Simulation summary

With HSE06, we obtain for triclinic Zr$_{5}$Hf$_{9}$Ge$_{2}$O$_{32}$ (space group P1) a volume per atom of 12 Å^3/atom.
Calculations on Cu2Ge3O8 (space group C2/m) with r²SCAN+U yield a bulk modulus of 166 GPa.
With r²SCAN+rVV10, we obtain for rhombohedral AlCd$_{2}$SbSe$_{2}$ (space group R3m) a bulk modulus of 54 GPa.
With r2SCAN, we obtain for HfTa2Sn3 (space group Amm2) an E$_{f}$ of -0.1 eV atom⁻¹.
Calculations on monoclinic Nb$_{8}$C (space group P2$_{1}$) with r2SCAN yield a volume per atom of 17 Å^3/atom.
Calculations on a (11-24)-oriented surface of hexagonal MnGe (space group P6$_{3}$/mmc) with r2SCAN yield a vacuum work function of 4.4 eV.
Calculations on tetragonal ordered In$_{0.375}$Al$_{0.625}$As (space group P-4) with HSE06 yield a calculated min. direct gap of 1.87 eV, a density ρ of 4.51 g/cm3 and a decomposition energy ΔE$_{d}$ (compound minus competing phases) of 7 meV/atom.
Calculations on tetragonal GaY$_{2}$P$_{3}$ (space group I4/mmm) with r²SCAN+rVV10 yield a density ρ of 4.41 g/cm3, a decomposition energy ΔE$_{d}$ (compound minus competing phases) of 339 meV/atom, an energy of cohesion of 4.82 eV atom⁻¹ and a total DOS at the Fermi energy of 0.29 per eV per atom.